DFT results

With LDA, we obtain for rock-salt chromium mononitride (remark: not the ground state) an elastic Debye temperature of 687.2 K. With PET-OMat-S+D3(BJ) (machine-learned potential), we obtain for ZnMg₃O₄ in #123 an elastic Debye temperature of 775.8 K. With PBEsol, we obtain for Cd₅SSe₄ in #160 an elastic Debye temperature of 188.3 K. Calculations on Al₂NP in #115 (in the Ga₂NP lattice) with PBE yield an elastic Debye temperature of 649.5 K.